Computed values

| Crystal | System | Theory | Remark | Spin-up minus spin-down s-electron count in the atomic PAW sphere [electrons] | p spin population ρ_p inside the atom's PAW sphere [electrons] |
|---|---|---|---|---|---|
| reduced-density amorphous InGaZnO₄ (ρ = 5.53 g cm⁻³) | O atom (neighbours Zn at 1.87 Å (which has 4 O), In at 2.05 Å (4 O), In at 2.10 Å (3 O); 2.97 Å from the defect) at an O vacancy holding one H (charge 0; as H on metal; the missing O was bonded to 1 In, 1 Ga and 2 Zn; nearest metals Ga at 1.9 Å, Zn at 2.0 Å, In at 2.2 Å, Zn at 2.7 Å and Ga at 3.5 Å) | HSE06 on r2SCAN geometries | a learned potential made the glass; it may ionize in a larger cell; this form is never the stable one in HSE06 | 0.007 | 0.049 |